monoclinic nickel iridium oxide (Ni<sub>2</sub>IrO<sub>5</sub>) in P2<sub>1</sub>/c
functional: r2SCAN+U
calculated density: 8.26 g/cm^3
decomposition energy (negative if stable): 71 meV/atom
N(E<sub>F</sub>): 0.33 per eV per atom

Er2LuC2 in C2/m
functional: r2SCAN
calculated density: 9.27 g/cm^3
decomposition energy (negative if stable): 13 meV/atom
N(E<sub>F</sub>): 0.05 per eV per atom